First-principles data

With LAK on r2SCAN geometries, we obtain for InGaZnO4 (R3m) with Mn on 11.1% of the In sites (1.4×10²¹ cm⁻³) (crystal with Ga and Zn in separate layers, periodic array of neutral dopants, at the undoped r2SCAN lattice, no spin-orbit coupling) (remark: not checked against measurements) a magnetic moment per dopant of 4 μB, a magnetic moment on Mn of 3.79 μB and a magnetic moment on Mn's neighbors of 0.03 μB.